Calculated properties

[DFT-PBEsol] ZrCuSiAs (space group P4/nmm), niobium replacing zirconium (Nb_Zr), on 1 of 8 sublattice sites: near-Fermi-level density of states (DOS, window half-width ≈ 0.4 eV) = 0.242 states/eV per atom
[r2SCAN+D3(BJ)] BiSb5Te9 (space group Cm), sheet, 2 layers: energy of cleavage = 0.32 J/m²
[DFT-PBE] Rb2KAuO (space group P4/mmm) (remark: doubtful: the gap is so narrow that the bands may be inverted): hole effective mass m_h* harmonically averaged over directions = 1.679 m₀
[DFT-PBEsol] NbMoSSe3 (space group P3m1), neutral molybdenum on the selenium site (Mo_Se) (site 3 of 3), 24 atoms per supercell: near-Fermi-level density of states (DOS, window half-width ≈ 0.4 eV) = 0.290 states/eV per atom
[optB86b-vdW] HfNbSe4 (space group P2/m): calculated electronic band gap = 0.00 eV
[DFT-PBEsol] (100) PtPdSi surface (space group I-4m2), 12.1 Å thick: work function = 5.07 eV
[DFT-PBEsol] Hf2SnO6, sheet (remark: doubtful): hole effective mass m_h* harmonically averaged over directions = 3.174 m₀
[r2SCAN+SOC] WMoTe4 (space group Pmn21), sheet, 3 layers: near-Fermi-level density of states (DOS, window half-width ≈ 0.2 eV) = 0.193 states/eV per atom
[DFT-PBEsol] Ga3PAsSb (space group Imm2), neutral antimony self-interstitial (Sb_i), 30 atoms per supercell, pure elements as reference: defect formation energy = 2.92 eV
[DFT-PBEsol] MgZnO2 (space group P3m1), neutral magnesium self-interstitial (Mg_i), biaxial ε_∥ = +2% on (0001), 36 atoms/cell: maximum host-atom displacement = 1.200 Å
[DFT-PBEsol] PtCoO2 (space group R-3m): atomic volume = 10.1 A^3/atom
[DFT-PBEsol] PtNi3 (space group C2/m), (100) surface, 4.2 Å film (remark: doubtful: it includes the strain energy of another functional's geometry): γ_surf = 2.43 J/m²
[DFT-PBEsol] Mg2TiSiO6 (space group R3), gallium replacing silicon (Ga_Si), on 1 of 4 sublattice sites: total spin moment per cell = 1 μ_B, largest on-site spin moment = 0.073 μ_B
[AM05] Fe2Ni, thin (10-10)-oriented layer, slab thickness ca. 10 Å, Miller indices {211} in the underlying cubic lattice, Mn substitution at the outermost Fe positions: near-Fermi-level density of states (DOS, window half-width ≈ 0.2 eV) = 1.196 states/eV per atom, near-E_F spin polarization = -56.96 %, largest on-site spin moment = 3.816 μ_B
[DFT-PBE] (001) Ag2CuAl2 surface (space group Immm), 6.8 Å thick: γ_surf = 1.18 J/m²
[HSE06@PBE] (100) t-hafnium(IV) oxide surface, 5.4 Å thick: calculated min. direct gap = 4.187 eV; vs experiment: bulk HfO2 (phase not stated): smallest direct gap 5.9 eV
[DFT-PBEsol] 1T-platinum(IV) selenide (space group P-3m1), nanosheet, 2 ML: electron affinity χ = 4.56 eV
[PBE+D3(BJ)] Cs4Au7Sn2 (space group R-3m): near-Fermi-level density of states (DOS, window half-width ≈ 0.4 eV) = 0.255 states/eV per atom
[DFT-PBEsol] (0001) hexagonal tripotassium antimonide surface, 16.0 Å thick: mean NN distance = 3.519 Å, distance between the top and bottom atomic planes of the slab = 14.20 Å, minimum atomic pair distance r_min = 3.476 Å
[revPBE] (11-20) In2GaAlSb4 surface (space group R3m), 6.8 Å thick: IP = 4.50 eV
[DFT (r2SCAN)] Hg3Zn3Se3Te2S (space group P31m), neutral selenium monovacancy (V_Se), 36 atoms per supercell: average outward displacement of the defect's nearest neighbors = -0.266 Å, maximum host-atom displacement = 2.191 Å
[DFT (LDA)] In3Ga2 (space group I4/mmm), tin replacing indium (Sn_In) (12-fold site), on 1 of 15 sublattice sites (remark: doubtful): near-Fermi-level density of states (DOS, window half-width ≈ 0.4 eV) = 0.409 states/eV per atom
[MACE-MPA-0+D3(BJ) (machine-learned potential)] Bi2Sb2Se3Te3 (space group Cm), nanosheet, 2 ML: energy of cleavage = 0.44 J/m²
[HSE06@PBE] Sn2AsBr (space group Pmn21), sheet, 2 layers: calculated electronic band gap = 0.71 eV